Calculated properties

HfRh3Ge2 in P63/mmc, hexagonal
functional: PBEsol
elastic stiffness constant C33: 299.1 GPa
elastic stiffness constant C44: 71.37 GPa
polycrystalline Poisson's ratio ν (Hill average): 0.335
v_L (polycrystal): 5.191 km/s
polycrystalline transverse sound velocity: 2.584 km/s
Debye temperature Θ_D from the average sound velocity: 350.6 K

Ta2Ni3Al in P63/mmc, hexagonal
functional: PBEsol
elastic stiffness constant C33: 400.8 GPa
elastic stiffness constant C44: 87.13 GPa
polycrystalline Poisson's ratio ν (Hill average): 0.289
v_L (polycrystal): 5.515 km/s
polycrystalline transverse sound velocity: 3.006 km/s
Debye temperature Θ_D from the average sound velocity: 424.1 K

NbRh4Al5 in P4/mmm, tetragonal
functional: PBEsol
elastic stiffness constant C33: 278.5 GPa
elastic stiffness constant C44: 124.7 GPa
polycrystalline Poisson's ratio ν (Hill average): 0.276
v_L (polycrystal): 6.579 km/s
polycrystalline transverse sound velocity: 3.661 km/s
Debye temperature Θ_D from the average sound velocity: 506.3 K

Cs2ZnSnSe4 in I-42m
functional: LDA
elastic stiffness constant C33: 89.63 GPa
elastic stiffness constant C44: 11.55 GPa
highest zone-center phonon frequency of the computed cell: 244.2 cm-1
polycrystalline Poisson's ratio ν (Hill average): 0.284
v_L (polycrystal): 2.947 km/s
polycrystalline transverse sound velocity: 1.620 km/s